DFT results

Compound & System & Method & Remark & Result \\
\hline
bare Co(0001) & band of the symmetric Co-Cl stretch of Cl bonded to three Co (mixed with the motion of the slab's own bonds; Mo-Cl stretch of Cl bonded to two Co and Mo; one mode per cell) at the reacting site after the step MoCl5 → MoCl4* + Cl*, 0.8 nm² cell & rev-vdW-DF2 & the product may have lower forms & mean length of the bonds involved in the stretch 2.305 Å \\
amorphous SiO2 with 4.1 OH per nm² & band of the Si-O stretch of OH bonded to Si (mixed with the bend of OH bonded to Si; motion of the slab's own bonds; the higher in wavenumber of 2 such; one mode per cell) at the reacting site after the step O-H* + Si(nPr)Cl3 → O-Si(nPr)Cl2* + HCl, 1.5 nm² cell & r²SCAN+rVV10 & one small patch, and a learned potential made the glass; the product may have lower forms & mean length of the bonds involved in the stretch 1.627 Å; Cartesian force constant of the bonded pair projected onto the bond axis 26.4 eV/Å²; assigned motion's contribution to the vibrational band 45 % \\
hydroxyl-terminated α-Al2O3(0001) (15.3 μ-OH/nm²) & band of the symmetric N-C stretch of CH3 bonded to N (mixed with the bend of OH bonded to two Al; rock of CH3 bonded to N; one mode per cell) at the reacting site after the step O-H* + SiMe2(NMe2)2 → O-SiMe2(NMe2)* + HNMe2, 1.4 nm² cell & DFT (PBEsol) & the product may have lower forms & mean length of the bonds involved in the stretch 1.453 Å \\
pristine Mo(110) & band of the C-C stretch of CH3 bonded to C (mixed with the rock of CH3 bonded to C; O-C stretch of CH bonded to two C and O; the lower in wavenumber of 2 such; one mode per cell) at the reacting site after the step AlMe2(OiPr) → AlMe(OiPr)* + Me*, 1.1 nm² cell & DFT (PBEsol) & the product may have lower forms & mean length of the bonds involved in the stretch 1.508 Å \\
Si(111) slab with H atoms on the remaining surface sites & band of the Si-Si stretch of SiH2 bonded to Cl and Si (mixed with the motion of the slab's own bonds; one mode per cell) at the reacting site after the step SiH2Cl2(g) → SiH2Cl* + Cl* (at two neighbouring top atoms (bare Si and bare Si)), 1.2 nm² cell & rev-vdW-DF2 & the product may have lower forms & mean length of the bonds involved in the stretch 2.363 Å \\
pristine Ir(111) & band of the antisymmetric Si-F stretch of F bonded to Si (the higher in wavenumber of 2 such; one mode per cell) at the reacting site before the step F* + SiF3* → SiF4 (earlier: SiF4 dissociates at its bond to F), 1.0 nm² cell & DFT (PBEsol) & - & mean length of the bonds involved in the stretch 1.595 Å \\
clean (2 × 1) Ge(001) surface & band of the antisymmetric As-H stretch of AsH2 bonded to Ge (one mode per cell) at the reacting site after the step AsH3(g) → AsH2* + H* (at the two atoms of one dimer (bare Ge and bare Ge)), 2.6 nm² cell & rev-vdW-DF2 & the product may have lower forms & mean length of the bonds involved in the stretch 1.541 Å \\
clean Si0.25Ge0.75(001)-(2×1) surface & band of the antisymmetric As-H stretch of AsH2 bonded to Si (one mode per cell) at the reacting site after the step AsH3(g) → AsH2* + H* (at the two atoms of one dimer (bare Si and bare Si)), 2.5 nm² cell & rev-vdW-DF2 & the product may have lower forms & mean length of the bonds involved in the stretch 1.540 Å \\
pristine Ru(0001) & band of the C-H stretch of CH3 bonded to N (mixed with the antisymmetric C-H stretch of CH3 bonded to N; the 3rd highest in wavenumber of 7 such; one mode per cell) at the reacting site after the step Ta(NMe2)5 → Ta(NMe2)4* + NMe2*, 1.0 nm² cell & r²SCAN+rVV10 & the product may have lower forms & mean length of the bonds involved in the stretch 1.096 Å; Cartesian force constant of the bonded pair projected onto the bond axis 28.8 eV/Å²; assigned motion's contribution to the vibrational band 62 % \\
NH2/H-terminated AlN(10-10) (one NH2 on each surface Al, one H on each surface N) & band of the antisymmetric Al-N stretch of NH bonded to three Al (9 modes per cell), 0.9 nm² cell & r²SCAN+rVV10 & - & mean length of the bonds involved in the stretch 1.890 Å; Cartesian force constant of the bonded pair projected onto the bond axis 9.4 eV/Å² \\
(0001) face of beta-Si3N4 carrying 6.0 NH2 sites and 6.0 NH sites per nm² & band of the N-H stretch of hydrogen-bonded NH bonded to two B and Si (one mode per cell) at the reacting site after the step N-H* + B2H6 → N-B2H5* + H2, 1.5 nm² cell & r²SCAN+rVV10 & the product may have lower forms & mean length of the bonds involved in the stretch 1.033 Å; Cartesian force constant of the bonded pair projected onto the bond axis 32.6 eV/Å²; hydrogen-to-nitrogen distance in the hydrogen bond 1.84 Å \\
pristine Al(111) & band of the C-H stretch of CH3 bonded to N (mixed with the antisymmetric C-H stretch of CH3 bonded to N; the higher in wavenumber of 2 such; 2 modes per cell) at the reacting site after the step SiMe3(NMe2) → SiMe3* + NMe2*, 1.1 nm² cell & r²SCAN+rVV10 & the product may have lower forms & mean length of the bonds involved in the stretch 1.101 Å; Cartesian force constant of the bonded pair projected onto the bond axis 27.4 eV/Å² \\
hydroxylated (-111) surface of monoclinic HfO2 with 2.3 terminal OH/nm² and 2.3 bridging OH/nm² & band of the O-H stretch of hydrogen-bonded OH bonded to two Hf (one mode per cell) at the reacting site after the step O-H* + HfCp2Cl2 → O-Hf(C5H5)2Cl* + HCl, 1.3 nm² cell & r²SCAN+rVV10 & the product may have lower forms & mean length of the bonds involved in the stretch 0.981 Å; Cartesian force constant of the bonded pair projected onto the bond axis 40.4 eV/Å²; hydrogen-to-oxygen distance in the hydrogen bond 1.89 Å \\
pristine Rh(111) & band of the symmetric Rh-F stretch of F bonded to three Rh (one mode per cell) at the reacting site before the step F* + BF2* → BF3 (earlier: BF3 dissociates at its bond to F), 1.0 nm² cell & DFT (PBEsol) & - & mean length of the bonds involved in the stretch 2.208 Å \\
hydroxylated h-La2O3(0001) (10.0 OH nm⁻²) & band of the O-H stretch of weakly hydrogen-bonded OH bonded to Hf and two La (one mode per cell) at the reacting site before the step O-H* + O-HfCl3* → (O)2HfCl2* + HCl (earlier: HfCl4 binds at O-H and loses Cl as HCl), 1.2 nm² cell & DFT (PBEsol) & one of several forms of this termination & mean length of the bonds involved in the stretch 0.982 Å \\